Calculated properties

Calculations on HfO2:Tm (Pca2₁, 12.5% cation-site substitution, 3.12% of O sites vacant for charge balance) (zero stress, single Hf28Tm4O62 SQS, single domain, axis 1 ∥ long axis, axis 3 ∥ P (fluorite reference)) with r2SCAN+rVV10 (remark: not checked against measurements) yield a C11 of 354 GPa, a C22 of 391 GPa, a C33 of 395 GPa, a C23 of 135 GPa, a C13 of 118 GPa and a C12 of 152 GPa.
Calculations on SiHI2* → SiI2* + H* on Co/Si-terminated CoSi2(110) with harmonic transition-state theory on rev-vdW-DF2 (remark: this method missed its lab check on barriers; an adsorbate has partly split) yield a base-10 logarithm of the per-site reverse rate constant in s⁻¹ at 300 °C and unit coverages of 10.4.
With HISS, we obtain for a vacant O site with 2 N occupying 2 adjacent O sites, near the amorphous Al2O3/amorphous InGaZnO4 interface (depth in a-Al2O3 = 1.2 Å, relative to interface 1) (remark: one site in one model; a metastable level in HSE06; the defect moves or rebonds away from this site; includes a wider rearrangement of the stack; an unsure charge correction; the same calculation in HSE06 missed its lab check) a thermodynamic charge-state transition energy (+3/+2) measured from the valence band top of amorphous InGaZnO4 of 1.95 eV.
With r²SCAN, we obtain for an H atom (of a hydroxyl; nearest O at 0.969 and 2.25 Å; its O has Ga at 2.01 Å (which has 5 O), Ga at 2.10 Å (5 O), Ga at 2.17 Å (5 O)) at an O vacancy holding two H (charge +2; as one H on metal and a hydroxyl; the missing O was bonded to 1 In and 2 Ga; nearest metals Ga at 2.0 Å, In at 2.0 Å, Ga at 2.5 Å, Zn at 3.5 Å and Ga at 3.5 Å) in amorphous In-Ga-Zn-O (In:Ga:Zn = 2:3:1) (remark: such values missed their lab check, which had only other elements; a learned potential made the glass) a ²H quadrupole coupling constant C_Q of 0.287 MHz and an asymmetry parameter of the nuclear quadrupole interaction of 0.03.
With ωB97X-D3(BJ), we obtain for the transition state of the gas-phase ligand exchange BF3 + BCl3 → BClF2 + BCl2F (singlet path, step 2 of 2) a length of the B–F bond that is cleaved in the reaction of 1.67 Å, a Mayer bond order of the B–F bond broken in the reaction of 0.51, a length of the B–Cl bond that is cleaved in the reaction of 2.13 Å, a Mayer bond order of the B–Cl bond broken in the reaction of 0.60, a boron–chlorine distance for the bond that the reaction forms of 1.90 Å and a Mayer bond order for the boron–chlorine bond established in the course of the reaction of 0.87.
Calculations on B_Si-F_i in α-quartz silica (charge -1, spin 1/2, about C1 symmetry, nucleus: Si with 5 O at 1.64 to 1.84 Å, 1.84 Å from the atom with the most spin) with DD-PBE0 on HSE06 geometries (remark: the isotropic part lacks core polarization) yield an A_iso(²⁹Si) of 68.0 MHz and an A_dip(²⁹Si) (A∥ = A_iso + 2A_dip) of -2.35 MHz.
Calculations on a polar o-phase (Pca21) Hf0.5Zr0.5O2 (001) layer between two grounded Si-terminated CoSi2 (001) contacts (cation-ordered alloy, 12 cation planes thick, fluorite-structured CoSi2 coherently strained to the film, sharp interfaces, no domain walls, polarization with respect to cubic fluorite) with r2SCAN+rVV10 (remark: not checked against measurements; the electrode is strained by up to 5.1%) yield a through-thickness electric field in the film (positive along P, negative against it) of -0.1 MV/cm.
With r2SCAN-D4/SMD//B3LYP-D4, we obtain for H2SO4-induced splitting of Si(OH)3-OSi(OH)3 (SiO2 model cluster) at its Si–O bond under aqueous conditions (associative mechanism, 3 additional explicit waters, preformed etchant complex at 1 mol/L) (remark: this method missed its lab check) an effective activation Gibbs energy at 25 °C (maximum rise above the lowest preceding minimum, reactants included) of 55.0 kJ mol⁻¹ and a log10 of the Eyring rate constant per bond (s⁻¹) at 25 °C and 1 M preassociated etchant of 3.2.
Calculations on the gas-phase dissociation SiHFClI⁻ → SiHClI⁻ + F with ωB97M-V//ωB97X-D3(BJ) (remark: not checked against measurements) yield an energy change on dissociation at 0 K of 4.58 eV.
Calculations on the reaction Ru(chd)(CO)3* + O* → Ru(chd)(CO)2* + CO2* on Ru(0001) (chd: 1,3-cyclohexadiene) with rev-vdW-DF2 (remark: this method puts whole depositions too far uphill) yield a reaction energy relative to isolated adsorbed species, without coadsorbate interactions of 0.87 eV.
With r2SCAN-D4/SMD//B3LYP-D4 with no outer waters, we obtain for the aqueous equilibrium [Zr(OH)4(H2O)2] + C6H8O7 ⇌ [Zr(C6H5O7)(OH)(H2O)4] + H2O (ligand, in any protonation state: citrate) (remark: not checked against measurements, and ωB97M-V/SMD's mean absolute error on binding constants is 8.1 log units) a logarithm of the equilibrium constant (log_10 K) at 25 °C of 11.8.
Calculations on GaEt3 adsorbed on bare β-Ga2O3(010) (adsorbed without dissociation, 0.73/nm²) with r2SCAN+rVV10 (remark: not checked against measurements; the surface is metastable, as it has a lower form; at best metastable, as a reacted form is lower in r2SCAN+rVV10) yield an adsorption energy, defined as E(adsorbate/surface) − E(surface) − E(free adsorbate) of -2.25 eV.
With harmonic transition-state theory on RPBE//rev-vdW-DF2, we obtain for the splitting of surface-bound HCl into chlorine and hydrogen adatoms on the (111) face of rhodium already carrying 7.9 CO per square nanometer (lateral cell area: 1.01 nm²) (remark: any barrier to entering the layer is left out) a base-10 logarithm of the reaction probability per incident gas molecule at 300 °C, if not blocked by the layer of -8.6.
With CCSD(T)//ωB97X-D3(BJ), we obtain for the gas-phase dissociative ionization e⁻ + In(vinyl)3 → In(vinyl)2⁺ + C2H3 + 2 e⁻ (remark: not checked against measurements) a reaction threshold energy from thermochemistry at 0 K of 9.12 eV.
Calculations on S substitution for Si at the (101) TB in MnP-type NiSi (segregation site: most compressed Si, boundary area per solute atom = 1.01 nm²) with r²SCAN (remark: not checked against measurements) yield an E_seg vs. substitutional solute in bulk NiSi (E_seg < 0: segregation favored) of -0.21 eV.
With r2SCAN + transition-state theory, we obtain for interstitial H in non-crystalline Ga-Zn oxide of metal ratio Ga:Zn = 2:1 (structure 7, 168 atoms per cell) (remark: a learned potential made the glass; the activation energy is too high, to judge by measurements) an effective activation energy of defect diffusion, charge state +1, 100 to 400 °C of 1.11 eV and an Arrhenius pre-exponential of the diffusivity as log10(D_0 in cm²/s), q = +1, T = 100–400 °C of -1.7.
Calculations on Pca2₁ HfO2 with an uncompensated oxygen-vacancy concentration of 6.25% of the O sublattice (cell and ions relaxed to zero stress, Hf32O60 cell, single-domain state, 1 along the long axis, 3 along P measured from the fluorite phase) with HSE (remark: not checked against measurements) yield a C11 of 373 GPa, a C22 of 392 GPa, a C33 of 355 GPa, a C23 of 118 GPa, a C13 of 101 GPa and a C12 of 139 GPa.
Calculations on V_O near the SiO2/4H-SiC(11-20) interface (d = 2.2 Å from interface 2 into a-SiO2, local coordination 2 × Si) with HSE (remark: one site in one model; a metastable level; not converged with the cell's size; this method missed its lab check) yield a (+2/+1) charge transition level above the VBM of 4H-SiC of 0.72 eV, an ε(+2/+1) relative to the conduction band minimum of 4H-SiC, measured downward of 2.42 eV, a thermodynamic charge-state transition energy (+2/+1) measured from the valence band top of amorphous SiO2 of 2.87 eV and an E_CBM(a-SiO2) − ε(+2/+1) of 4.60 eV.
With r²SCAN, we obtain for the point defect As_O in bixbyite indium(III) oxide (net charge +1 e) (remark: such values missed their lab check) a ΔE_B(O 1s) w.r.t. perfect bulk (initial-state approx., 1 atom, 1.9 Å from defect center) of 1.31 eV, a ΔE_B(O 1s) w.r.t. perfect bulk (initial-state approx., 1 atom, 3.0 Å from defect center) of 0.16 eV, a ΔE_B(O 1s) relative to the perfect crystal (initial state, mean of 2 atoms 3.1 Å from the defect centre) of 0.15 eV, an initial-state O 1s core-level binding-energy shift relative to the perfect crystal (single atom 3.4 Å from the defect center, lower value of the 2 inequivalent sites at that distance) of 0.60 eV, an O 1s BE shift vs. defect-free bulk in the initial-state approximation (single atom 3.4 Å from the defect centre, higher-valued of 2 environments at this distance) of 0.68 eV and an O 1s BE(defective) − BE(pristine), initial state only, 2-atom mean for the lower-valued of 2 kinds of site at 3.5 Å from the defect centre of 0.36 eV.
Calculations on the point defect Zr_Si in 4H-silicon carbide (4H structure, k site of the Si sublattice, charge state 0, n_def = 1e20 cm⁻³) with HSE06 (partly with r2SCAN force constants) + T-matrix and Boltzmann transport (remark: the same calculation in r2SCAN missed its lab check; from a small supercell, whose images affect the defect strongly) yield an average rate of phonon scattering by defects at 2 THz from bond-stiffness changes alone of 0.38 ns⁻¹, an average rate of phonon scattering by defects at 3 THz from bond-stiffness changes alone of 2.2 ns⁻¹, an average rate of phonon scattering by defects at 4 THz from bond-stiffness changes alone of 9.2 ns⁻¹, an average rate of phonon scattering by defects at 6 THz from bond-stiffness changes alone of 150 ns⁻¹, an average rate of phonon scattering by defects at 8 THz from bond-stiffness changes alone of 130 ns⁻¹ and an average rate of phonon scattering by defects at 12 THz from bond-stiffness changes alone of 39 ns⁻¹.
Calculations on the gas-phase dissociative ionization e⁻ + Mo(OMe)3 → Mo(OMe)2 + OCH3⁺ (rearranged) + 2 e⁻ with CCSD(T)//ωB97X-D3(BJ) (remark: not checked against measurements; a ground state's spin is unsure) yield a reaction threshold energy from thermochemistry at 0 K of 11.12 eV.
With r²SCAN, we obtain for a Zn atom (with a share of the trapped electrons; neighbours O at 1.99, 2.00 and 2.07 Å; nearest metal Zn at 2.50 Å; 1.88 Å from the defect) at an O vacancy (charge 0; the missing O was bonded to 1 Ga and 3 Zn; nearest metals Zn at 1.5 Å, Zn at 1.6 Å, Zn at 1.9 Å, Ga at 2.6 Å and Zn at 3.1 Å) in amorphous In-Ga-Zn-O (In:Ga:Zn = 1:3:6) (remark: not checked against measurements; a learned potential made the glass; includes a lasting rearrangement of the glass; with the core hole its sign may differ) an initial-state chemical shift of the Zn 1s binding energy from its mean in the defect-free film of 0.51 eV and a Zn 1s binding energy shift without final-state effects, relative to the same atom in the absence of the defect of 0.33 eV.
Calculations on a t-ZrO2 (101) slab in vacuum (P42/nmc, 6 cation layers) (indices based on a 3.6 × 3.6 × 5.2 Å unit cell, 1×2 in-plane supercell, no adsorbates) with one-shot HSE06 on r2SCAN+rVV10 orbitals and geometries (remark: this method missed its lab check; the k-mesh can miss a band edge) yield an ionisation potential from the bulk valence band maximum averaged over the two faces of 8.25 eV.
With DD-PBE0, we obtain for O-site N in amorphous In-Zn mixed oxide ([In]:[Zn] = 1:5) (at an O site with original bond lengths of 1.96, 1.98 and 2.00 Å (Zn–O) and 2.23 Å (In–O)) (remark: a learned potential made the glass; not checked against measurements, and a related check on crystals missed; one site in one model) an O vacancy filling energy relative to ½N2 (q = 0 empty, q = -1 filled, E_F at the CBM, negative if exothermic) of 0.20 eV and an O vacancy filling energy relative to ½N2 (q = +2 empty, q = -1 filled, E_F at the CBM, negative if exothermic) of -0.62 eV.